Computed values

DFT (PBEsol) run on MoW2Se6, freestanding sheet finished: electron affinity = 3.6 eV
DFT (PBE) run on SnZrS4, freestanding sheet finished: electron affinity = 6.3 eV
DFT (PBEsol) run on MoW2S4Se2, freestanding sheet (remark: doubtful) finished: electron affinity = 4.1 eV
MS2 run on InScSb2Te6, freestanding sheet (remark: doubtful) finished: electron affinity = 4.7 eV
HSE06@PBE run on Sb2S3, freestanding sheet, biaxial in-plane strain ε = +0.75% finished: electron affinity = 4.0 eV
DFT (r2SCAN) run on Sb2SeTe2, freestanding sheet, biaxial in-plane strain ε = +1.6% (remark: doubtful) finished: electron affinity = 4.3 eV
hybrid DFT (HSE06) run on GeBi2SeTe3, freestanding sheet (remark: doubtful) finished: electron affinity = 4.0 eV
HSE06@PBE run on Sb2Te3, freestanding sheet, uniaxial strain of -0.8% parallel to the shortest primitive vector finished: electron affinity = 4.1 eV